First-principles data

At the vdW-DF-cx level, tetragonal Fe2InSi [No. 123] (non-spin-polarized) (remark: doubtful: it includes the strain energy of another functional's geometry) shows a relative energy vs. the run started from ferromagnetic order of 20.22 meV per Fe atom.
At the PBEsol level, orthorhombic C2PtTb [No. 38] shows a density of states within about 0.2 eV of the Fermi energy of 1.904 states/eV per atom, a Fermi velocity averaged over the Fermi surface of 0.689 10⁵ m/s, a spin polarization near the Fermi level of -89.99 % and a maximum local spin moment of 5.740 Bohr magnetons.
According to r²SCAN+D3(BJ), Er2CCl2 [P-3m1] has a cell volume per atom of 21.1 Å³ per atom.
According to AM05, tetragonal Ag2Co2Cu [No. 107] has a net magnetic moment μ of 0.63 μ_B/atom.